A substitutional Al impurity at the Hf site adjacent to a vacant O site in monoclinic HfZrO$_4$ [Pc] (polar orthorhombic phase, Hf and Zr in alternate (001) planes, charge 0, spin 1/2, on the O site with 2 Hf and 2 Zr at a mean 2.19 Å, about C1 symmetry, nucleus: Zr with 6 O at 2.04 to 2.28 Å, 3.45 Å from the atom with the most spin) was studied in HSE06 (remark: not checked against measurements), where its ⁹¹Zr quadrupole coupling constant C$_Q$ equals 48.8 MHz and its nuclear quadrupole coupling asymmetry η equals 0.62.
Within r2SCAN on HSE06 geometries, C on O's site in monoclinic ZrO2 [P21/c] (charge +1, spin 1/2, on the O site with 3 Zr at a mean 2.09 Å, about C1 symmetry, nucleus: Zr with 6 O at 2.08 to 2.26 Å and 1 C at 2.29 Å, 2.29 Å from the atom with the most spin) (remark: this charge is never the stable one) is found to have a ⁹¹Zr quadrupole coupling constant C$_Q$ of -53.2 MHz and a Voronoi spin population of the atom of 0.010 electrons.